Computed values

| crystal | symmetry | case | method | remark | result | experiment |
|---|---|---|---|---|---|---|
| (0001) TiTa2AlB4 surface | P63/mmc, No. 194 | - | r2SCAN | - | surface energy γ 2.58 J/m² | - |
| ScAl2 | Cmmm, No. 65 | without spin polarization | r2SCAN | - | E_form -0.46 eV atom⁻¹ | ScAl2 (Fd-3m): formation enthalpy = -141.6 kJ/mol, or -0.4892 eV/atom (reaction calorimetry) |
| orthorhombic Bi2SiO5 | Cmc21, No. 36 | - | DD-RSH-CAM with spin-orbit coupling | - | theoretical band-gap energy 4.65 eV | - |
| Y16PdGa15O48 | P-1 | - | r2SCANh | - | density ρ 6.33 g cm⁻³; energy relative to competing phases 40 meV/atom | - |
| cubic KNbO3 | - | - | r2SCAN | - | density ρ 4.68 g cm⁻³; energy relative to competing phases 9 meV/atom; cohesive energy Ec 5.93 eV atom⁻¹ | density = 4.634 g/cm³ (cubic perovskite, calculated from crystal structure) |
| Na2LaNbO5 | P4/nmm | - | HSE06 | - | theoretical band-gap energy 4.61 eV | - |
| Hf3NbC4 | Pm-3m | - | r2SCAN | - | bulk elastic modulus 263 GPa | - |
| NiW4S8 | P63mc | neutral Ni vacancy | r2SCAN | - | net moment change per monovacancy (ΔM_vac) 0.00 Bohr magnetons | - |
| K3Ir9In3Sn8 | R32, No. 155 | - | r2SCAN | - | area-weighted mean surface energy from the Wulff construction 0.26 J/m²; percentage of total facet area from the dominant form in the equilibrium morphology 75 %; elongation of the Wulff shape 1 | - |
| Co3Ir5 | Amm2, No. 38 | - | r2SCAN | - | volume per atom 13.2 Å3/atom | - |
| MgZn3TeS3 | P3m1, No. 156 | - | r2SCAN+rVV10 | - | theoretical smallest direct band-gap energy Eg,dir 0.99 eV | - |
| (11-20) Na3IrAu2Sn3 surface | P-62m, No. 189 | - | r2SCAN | - | surface energy γ 0.65 J/m² | - |
| LaOs2B2 | Fddd | (110) surface | r2SCAN+rVV10 | - | work function φ 4.37 eV | - |
| NaSn6Ge24TcTe32 | Cm | - | r2SCAN+rVV10 | - | density ρ 6.13 g cm⁻³; energy relative to competing phases 62 meV/atom; cohesive energy Ec 3.31 eV atom⁻¹; density of states at the Fermi level 0.00 per eV per atom | - |
| (01-18) BaSr3Te2Se2 surface | R3m, No. 160 | - | r2SCAN | - | surface energy γ 0.34 J/m² | - |
| (0001) CsSc2ZrAsTe3 surface | R3m, No. 160 | - | r2SCAN | - | surface energy γ 0.35 J/m² | - |
| Ti6Al2N | I4/mmm | - | r2SCAN | the magnetic order is undecided | magnetic moment 0.08 Bohr magnetons per atom | - |
| Li6Co7 | P6/m, No. 175 | - | r2SCAN | - | density ρ 4.68 g cm⁻³; energy relative to competing phases 225 meV/atom; cohesive energy Ec 3.05 eV atom⁻¹; density of states at the Fermi level 0.47 per eV per atom | - |
| Cu2TiO3 | Cm, No. 8 | - | r2SCAN | - | density ρ 5.32 g cm⁻³; energy relative to competing phases 39 meV/atom; cohesive energy Ec 5.38 eV atom⁻¹ | - |
| (001) PtTi11O24 surface | Cm, No. 8 | on: cation | r2SCAN | with the H2O split | ΔE_ads(H2O) at a metal/metalloid cation site -1.72 eV; cation-site adsorption energy of H2O relative to that of NH3 0.48 eV | - |
| Cd2SF2 | P42/nmc, No. 137 | - | r2SCAN+rVV10 | - | shear modulus of elasticity 16 GPa; E 46 GPa | - |
| NaCuTa2S4 | R3m | - | HSEsol | - | volume per atom 16.5 Å3/atom | - |
| CsXe34I | P-6m2 | (10-10) surface | r2SCAN+rVV10 | - | surface energy γ 0.09 J/m² | - |
| CdB4O7 | Pmn21, No. 31 | - | r2SCAN | - | magnetic moment 0.00 Bohr magnetons per atom | - |
| La2Pd2Se | P-3m1 | - | r2SCAN | - | theoretical band-gap energy 0.00 eV | - |
| Li4CoFe3O8 | Pmma | - | r2SCAN | - | largest atomic magnetic moment 3.88 Bohr magnetons; magnetic polarization J 0.00 T; energy of the lowest non-ferromagnetic order relative to the ferromagnetic state -8 meV per magnetic atom | - |
| (110) Zr2Ru3OsSi2 surface | Pn-3m, No. 224 | - | r2SCAN | may be polar | surface energy γ 2.21 J/m² | - |
| AgSb2Se6 | P-31m | (10-11) surface | r2SCAN+rVV10 | - | surface energy γ 0.27 J/m² | - |
| (0001) KTh2Ga2Ge2N2 surface | P-3m1, No. 164 | - | r2SCAN+rVV10 | - | work function φ 2.66 eV | - |
| Na3AuAl4Si8O24 | P2, No. 3 | - | r2SCAN | - | E_form -2.86 eV atom⁻¹ | - |
| (010) Fe12CN2 surface | C2/c, No. 15 | - | r2SCAN | - | surface energy γ 2.21 J/m² | - |
| (10-12) AlB2-type MgB2 surface | P6/mmm, No. 191 | - | r2SCAN | - | surface energy γ 2.09 J/m² | - |